Simulation summary

At the LAK on r²SCAN geometries level, an O atom (bonded to 1 In, 1 Ga and 1 Zn at 1.86 to 2.11 Å) in a-InGaZnO4 (low density, 5.24 g/cc) (no defects, quench #1) (remark: such values missed their lab check; a learned potential made the glass) shows a quadrupole coupling C_Q of ¹⁷O of 4.37 MHz.